| Compound | Space group | Case | Functional | Computed band gap [eV] |
|---|---|---|---|---|
| trigonal ordered In₀.₂₅Al₀.₇₅As (112̄0) surface | P3m1 | 10.2 Å thick | N12-SX | 1.99 |